DFT results

crystal; symmetry; theory; calculated minimum direct band gap with spin-orbit coupling [eV]
Pb3O2(TeO3); No. 36; r2SCAN+rVV10; 2.70
La2MgZnTe5; Cmc21; r2SCAN+rVV10; 1.01
Rb3InSb2 (rubidium indium antimonide); No. 72; r2SCAN+rVV10; 0.89
RbAg2TaTe4 (rubidium silver tantalum telluride); No. 40; r2SCAN+rVV10; 1.34